DFT results

## (111) slab in vacuum with 5 cation layers cleaved from bulk cubic HfO₂ (space group P4̄3m), F substituted for O at 2 F per O, 2 O replaced per 44 Å² on each face
PBEsol on r2SCAN+rVV10 geometries results
remark: not checked against measurements; the film left that phase as it relaxed, and what it became depends on the search
area-normalized excess energy ΔE/2A (average of both faces, relative to the crystal and free HF and H₂O at 0 K): -0.375 J/m2
E_form referenced to monoclinic P21/c bulk and free molecular HF and H₂O at 0 K: 51.7 meV per cation
absolute value of the vacuum-level discontinuity across the film: 0.00 eV

## isolated slab with 6 metal-atom layers built from bulk ferroelectric Pca21 ZrO₂ in the (001) orientation, polar axis [001], 4 H₂O added to each side of the 27 Å² surface cell, positive and negative refer to the as-cut polarization
r2SCAN+rVV10 results
remark: not checked against measurements; the film left that phase as it relaxed, and what it became depends on the search
surface excess energy per unit area relative to the parent crystal and gaseous H₂O at 0 K, averaged over both sides: -1.047 J/m2
relative energy (references: bulk monoclinic P21/c and free H₂O, 0 K): -256.0 meV per cation